Ga7TcSi7O24(PO4) (P1, #1)
functional: HSE06
calculated energy band gap: 1.8 eV

tetragonal barium peroxide
functional: HSE06
calculated energy band gap: 3.7 eV